We ran r2SCAN meta-GGA on Be1 Ge1 Hg1 Se4 (space group I$\bar{4}$) and found that its Debye temperature derived from elastic moduli is 230.2 K.